- a free-standing (111) film of 4 cation layers cut from cubic P-43m HfO2, bare, held to its symmetry: r2SCAN+rVV10 (remark: not checked against measurements; keeps its phase only while its symmetry is held) average bond length d_avg of O coordinated to 3 metal atoms at the surface with higher E_vac 2.21 angstrom, mean Bader charge on O atoms coordinated to 3 cations on the higher-vacuum-level face -1.35 e, average bond length d_avg of O coordinated to 4 metal atoms at the surface with higher E_vac 2.18 angstrom, mean Bader charge on O atoms coordinated to 4 cations on the higher-vacuum-level face -1.34 e
- a free-standing (101) film of 4 cation layers cut from tetragonal (P42/nmc) Hf0.5Zr0.5O2, indexed on a 3.6 × 3.6 × 5.2 Å cell, Hf and Zr in alternate planes, bare: r2SCAN+rVV10 (remark: not checked against measurements) average bond length of 3-fold coordinated O at the surface with the lower vacuum level 2.23 angstrom, average QTAIM atomic charge of O coordinated to 3 cations at the surface with the lower vacuum level -1.34 e, average bond length of 4-fold coordinated O at the surface with the lower vacuum level 2.20 angstrom, average QTAIM atomic charge of O coordinated to 4 cations at the surface with the lower vacuum level -1.33 e
- vacuum-separated ZrO2 (-111) slab containing 2 cation layers and constructed from the monoclinic structure (space group P21/c), with 4 × (O replaced by 2 F) on each face per 44 Å² cell: r2SCAN+rVV10 (remark: not checked against measurements; it may have no barrier to the lower form; only metastable) average bond length d_avg of O coordinated to 3 metal atoms at the surface with higher E_vac 2.08 angstrom, mean Bader charge on O atoms coordinated to 3 cations on the higher-vacuum-level face -1.27 e, average bond length d_avg of O coordinated to 4 metal atoms at the surface with higher E_vac 2.16 angstrom, mean Bader charge on O atoms coordinated to 4 cations on the higher-vacuum-level face -1.32 e
- free-standing (110) film of 7 cation layers cut from zinc blende (F-43m) ZnO, indexed on a 4.5 × 4.5 × 4.5 Å cell, bare: r2SCAN+rVV10 (remark: not checked against measurements) mean d(M–O_3c) at the surface 1.89 angstrom, average net atomic charge (Bader) of surface oxygen with 3 cation neighbors -1.21 e